Task: estimate the DFT-r2SCAN result for a free-standing (10-10) slab, 3.03 nm thick, of hexagonal tungsten carbide [P-6m2] (thickness: 24 atomic layers, surfaces: nonequivalent, top termination: C) (remark: magnetic here, unlike the bulk, perhaps spuriously; functionals differ widely on its moments; another spin state competes).
Answer: maximum atomic magnetic moment 0.20 μB, lowest site magnetic moment (largest moment taken as positive) -0.08 μB and net magnetic moment per 24-atom cell (sum of atomic moments) 0.11 μB

Q: What does RPBE on rescaled r2SCAN geometries give for a freestanding [0001]-oriented nanowire, 0.58 nm in diameter, of hexagonal titanium [P6_3/mmc] (7 atoms per unit cell) (remark: partly reconstructed from the ideal cut; a lower magnetic state may have been missed)?
A: The maximum atomic magnetic moment is 1.41 μB, the lowest site magnetic moment (largest moment taken as positive) is -0.94 μB and the net magnetic moment per 7-atom cell (sum of atomic moments) is 1.57 μB.

Q: What does DFT-r2SCAN give for cleavage fracture on a (111) plane decorated with Sc_Rh substitutional defects in cubic rhodium metal [Fm-3m] (1 Sc per 4 primitive in-plane unit cells (planar density 4.0 × 10¹⁴ cm⁻²), electrically neutral cell, fracture plane between layers initially 2.19 Å apart) (remark: r2SCAN probably overstates the clean faces' magnetism)?
A: The maximum atomic moment m_max in the large-separation limit of rigid cleavage is 0.42 μB.

Q: What does PBEsol on rescaled r2SCAN geometries give for a free-standing (100) slab, 0.23 nm thick, of cubic hafnium nitride [Fm-3m] (number of atomic layers N = 1) (remark: functionals differ widely on its moments)?
A: The maximum atomic magnetic moment is 0.00 μB.